Task: estimate the r²SCAN with HSE06 band edges result for chlorine incorporated on the sulfur sublattice (ClS) in Ag4P2S7 [C2/c] (site 8f at 0.0 0.37 0.6, in the growth that favours it most).
Answer: formation energy with the Fermi level at midgap 1.31 eV

Q: What does DFT-HSE06 give for a hydrogen interstitial defect (H_i) in CaMgP2O7 [P-1]?
A: The transition level (+1/-1) above Ev is 4.41 eV and the transition level (+1/-1) below Ec is 2.80 eV.

Q: What does DFT-HSE06 give for Mg on Ti's site next to Nb on Ti's site in anatase TiO2 [I41/amd] (remark: the host may rearrange around Mg_Ti–Nb_Ti(+2); the host may rearrange around Mg_Ti–Nb_Ti(+1))?
A: The double donor level (+2/+1) above Ev is 0.76 eV and the double donor level (+2/+1) below Ec is 2.89 eV.

Task: estimate the DFT-HSE06 result for the (11-1) surface of AgAlSeS [Cc] (ending in Se over Al, from the bulk band edges).
Answer: electron affinity 4.0 eV

Q: What does DFT-HSE06 give for chlorine incorporated on the oxygen sublattice (ClO) in NaZnPO4 [P2_1/c] (site 4e at 0.31 0.64 0.09)?
A: The transition level (+1/-1) above Ev is 3.81 eV and the transition level (+1/-1) below Ec is 2.06 eV.

Task: estimate the DFT-r2SCAN result for the Ti2WO6(10-11) surface [P-31m] (O-terminated, with O and Ti beneath).
Answer: mean tensile surface stress (τ11 + τ22)/2 0.2 N/m

Task: estimate the r²SCAN+U result for a neutral missing strontium atom (Va_Sr) in Sr3TiVO7 [I4mm] (site 2a at 0 0 0.36, Sr-rich).
Answer: change in total magnetization 0.0 μ_B

Q: What does DFT-r2SCAN give for the A15 Cr3Ge(110) surface (terminated by a half-occupied layer of Ge, with Cr beneath)?
A: The surface formation energy is 1.7 J m⁻².

Task: estimate the DFT-r2SCAN result for the beryllium-tellurium pair (BeGa–TeAs) in CuAu-I ordered In0.5Ga0.5As [P-4m2] (an ordered alloy).
Answer: binding energy (energy released on pairing) for (Be_Ga–Te_As)^0 from Be_Ga^-1 + Te_As^+1 0.42 eV

Task: estimate the r²SCAN+rVV10 result for the (010) surface of LiGaBr4 [P21/c] (ending in 2 Br (out of GaBr3) over GaBr (out of GaBr3), Br, Li, Li, Br and GaBr3).
Answer: mean tensile surface stress (τ11 + τ22)/2 0.0 N/m

Q: What does r²SCAN with HSE06 band edges give for Mg on In's site in InGa3N4 [P-43m] (remark: further charges may be stable)?
A: The number of unpaired electrons (q = 0) is 1 and the number of unpaired electrons (q = -1) is 0.00.

Q: What does r²SCAN with HSE06 band edges give for P on N's site in SrNH [Pnma] (remark: further charges may be stable)?
A: The transition level (+4/0) above Ev is 0.86 eV, the transition level (+4/0) below Ec is 2.32 eV, the transition level (0/-2) above Ev is 2.79 eV and the transition level (0/-2) below Ec is 0.39 eV.